Calculated properties

LaAlF$_{6}$ [Fm-3m, No. 225], [110] axis strained uniaxially by -1% by CHGNet 0.3.0 (machine-learned potential) => volume per atom 17.9 A^3/atom
YCuF$_{6}$ [R-3m, No. 166] by r²SCAN => largest on-site spin moment 1.159 Bohr magnetons
AuCuFe$_{2}$O$_{4}$ [P-6m2, No. 187], under biaxial strain of +1.2% in the (0001) plane by LAK => calculated energy band gap 0.25 eV
Mo2RhCo [P4/mmm] by v2-sregTM => calculated energy band gap 0.00 eV
TiMoNiRu$_{5}$ [Pmm2, No. 25], fixed TiMoNiAl$_{5}$ cell by r²SCAN => reflectivity at 589 nm 69.21 %, real refractive index (589 nm) 3.883, extinction coefficient at 589 nm 5.157, real refractive index (193 nm) 0.755, extinction coefficient at 193 nm 2.543
MgNi$_{2}$Ga [P4/mmm, No. 123] by r2SCAN+rVV10 => mean density of states in a window of roughly ±0.4 eV centred on E$_{F}$ 0.506 states/eV per atom
NiAs-type magnesium telluride [P6$_{3}$/mmc, No. 194], under biaxial strain of +4.5% in the (0001) plane by HSE06 => calculated direct gap E$_{g}$,dir 1.643 eV, harmonic average of the effective mass of holes over crystal directions 0.270 m_0, energy relative to the unstrained structure 32.80 meV/atom, half-trace of the in-plane stress tensor (compression negative) 4.198 GPa; vs observed: unstrained MgTe (zincblende, F-43m): band gap 3.4 eV (direct, low temperature)
WMoPt$_{2}$ [P4/mmm, No. 123] by SevenNet-l3i5 (machine-learned potential) => volume per atom 15.6 A^3/atom
Ba2BiTaO6 [C2/m], +3% biaxial strain in the (010) plane, other dimensions held by HSE06 => electron band mass 0.51 m_0
Sn$_{2}$Ge$_{3}$Se$_{5}$ [Immm, No. 71], under biaxial strain of +1.5% in the (001) plane by vdW-DF2 => energy relative to the unstrained structure 3.241 meV/atom, half-trace of the in-plane stress tensor (compression negative) 1.252 GPa
PbFI, two-dimensional structure, +2% in-plane uniaxial strain perpendicular to the shortest lattice vector by r²SCAN (remark: without LO-TO splitting) => ω$_{max}$(Γ) 329 cm⁻¹
MnPt$_{7}$ [Cmmm, No. 65] by WC => net magnetic moment μ 0.52 μB per atom
Zn2Gd [Fd-3m], +1% uniaxial strain along [110] by PBEsol => mean density of states in a window of roughly ±0.2 eV centred on E$_{F}$ 0.638 states/eV per atom, largest on-site spin moment 6.822 Bohr magnetons, energy relative to the unstrained structure 0.601 meV/atom, uniaxial tensile stress (negative in compression) 1.068 GPa
Cd$_{6}$S$_{2}$SeTe$_{3}$ [P3m1, No. 156] by mTASK => calculated energy band gap 1.58 eV
Cd$_{3}$Dy [I4/mmm, No. 139], ε = +2.4% along [110], all other strain components zero by PBEsol (remark: doubtful: the cells may differ in a second way, such as a distortion that only some of them made, so their differences needn't come from the stated change) => largest on-site spin moment 4.530 Bohr magnetons
B2 CoGa, [001] axis strained uniaxially by +3.6% by BLYP => mean density of states in a window of roughly ±0.2 eV centred on E$_{F}$ 0.615 states/eV per atom, average band velocity magnitude at E$_{F}$ 2.920 10⁵ m/s, energy relative to the unstrained structure 0.009 meV/atom, uniaxial tensile stress (negative in compression) 0.627 GPa
Pb2SnHgSe4 [P2/m] by MS1 => mean density of states in a window of roughly ±0.2 eV centred on E$_{F}$ 0.130 states/eV per atom
Sc$_{5}$AgS$_{8}$ [F-43m, No. 216], under biaxial strain of +0.5% in the (111) plane by r²SCAN => volume per atom 22.2 A^3/atom
NaBaCdBi [F-43m, No. 216] by LAK => calculated energy band gap 0.56 eV
PF$_{3}$ (phosphorus(III) fluoride) [Ama2, No. 40], (100) in-plane biaxial strain of +1.5%, no out-of-plane cell relaxation by LDA => calculated direct gap E$_{g}$,dir 5.661 eV
indium(II) telluride-II by HSE06 => mean density of states in a window of roughly ±0.2 eV centred on E$_{F}$ 0.438 states/eV per atom, average band velocity magnitude at E$_{F}$ 10.48 10⁵ m/s
SrMoO$_{4}$ (strontium molybdate(VI)) [C2/c, No. 15], fixed HgMoO$_{4}$ cell by r²SCAN => harmonic average of the effective mass of holes over crystal directions 1.718 m_0
AlCu$_{7}$ [P2/m, No. 10] by PBEsol => avg. NN distance at the Al site (12 neighbors) 2.562 Å
DyLi$_{2}$Pb [Fm-3m, No. 225] by PBEsol => calculated energy band gap 0.00 eV